According to DFT (PBEsol), As5In8P2Sn [P2] (near configuration) (remark: doubtful) has a pair binding energy (negative = bound) of -0.274 eV. According to rev-vdW-DF2, Au5Ba2Br10Rb13 [I4] (dopants on mutually distant sites) (remark: doubtful: it includes the strain energy of another functional's geometry) has a pair binding energy (negative = bound) of 0.585 eV. According to DFT (r2SCAN), F13SSr4Zn3 [Pm] (near configuration) (remark: doubtful: the reference from which the result counts may be unsound) has a pair binding energy (negative = bound) of -1.107 eV. At the CHGNet 0.3.0 (machine-learned potential) level, Na2Pb25Se27 [I4mm] (middle one of the dopant pairs) shows a pair binding energy (negative = bound) of 0.069 eV. According to hybrid DFT (HSE06), In8PCAs6 [P1] (close pair) (remark: doubtful: it includes the strain energy of another functional's geometry) has a pair binding energy (negative = bound) of -0.008 eV. According to DFT (PBEsol), Pt16Si9Zn2 [P1] (near configuration) (remark: doubtful: the reference from which the result counts may be unsound) has a pair binding energy (negative = bound) of -0.073 eV. According to DFT-LDA, BiSb11Te12 [C2/m] (dopants on mutually distant sites) (remark: doubtful: it includes the strain energy of another functional's geometry) has a pair binding energy (negative = bound) of -0.008 eV. At the HSE03 level, IMo2SSe6Ta2 [Pm] (near configuration) (remark: doubtful: it includes the strain energy of another functional's geometry) shows a pair binding energy (negative = bound) of 0.225 eV. According to rVV10, Cl8FRe3 [P1] (near configuration) (remark: doubtful: it relaxed to a cell whose proportions differ from the given one's by over 8%) has a pair binding energy (negative = bound) of -0.397 eV. According to r²SCAN+rVV10, Al10As9Ga3P6Zn2 [Cm] (dopants on mutually distant sites) (remark: doubtful) has a pair binding energy (negative = bound) of 0.004 eV. At the r²SCAN+rVV10 level, Al10Ga13N25Pb2 [P1] (dopants on mutually distant sites) (remark: doubtful: the reference from which the result counts may be unsound) shows a pair binding energy (negative = bound) of -0.189 eV. At the DFT (r2SCAN) level, C12Mg7Na [P1] (middle one of the dopant pairs) shows a pair binding energy (negative = bound) of 0.063 eV. At the PET-OMAD-S (machine-learned potential) level, Ba2ZnSi2SO6 [P1] (middle pair) shows a pair binding energy (negative = bound) of -0.072 eV. According to PET-OMat-S (machine-learned potential), Y6Li2Cu10Sn3Ge9 [P2] (far pair) has a pair binding energy (negative = bound) of -0.062 eV. At the optPBE-vdW level, HgIn9Ti4 [Pm] (dopants on mutually distant sites) (remark: doubtful: it includes the strain energy of another functional's geometry) shows a pair binding energy (negative = bound) of -0.005 eV. At the DFT (PBEsol) level, PbTa7W8 [C2/m] (dopants on mutually distant sites) (remark: doubtful) shows a pair binding energy (negative = bound) of -0.187 eV.